First-principles data

compound  symmetry  system  functional  result
TiWCN  R3m  -  PET-MAD-S 1.6 (machine-learned potential)  lowest zone-center optical phonon frequency (negative if imaginary) 166.7 1/cm
ordered Sr₀.₅Ca₀.₅TiO₃  I4̄2m  (001)-plane biaxial strain: -3.6%, cell clamped out of plane  GGA-PBEsol  lowest zone-center optical phonon frequency (negative if imaginary) 74.52 1/cm; one-third of the trace of the high-frequency dielectric tensor 6.254; n_avg (long-wavelength limit, mean over directions) 2.501; Δn (n_e − n_o) -0.022
ordered In₀.₅Al₀.₅As₀.₅Sb₀.₅  Pmm2  biaxially strained by +0.5% in the (001) plane  GGA-PBE  lowest zone-center optical phonon frequency (negative if imaginary) 58.25 1/cm
luzonite-type In₀.₂₅Ga₀.₇₅As  -  -  GFN1-xTB (tight binding)  lowest zone-center optical phonon frequency (negative if imaginary) 40.61 1/cm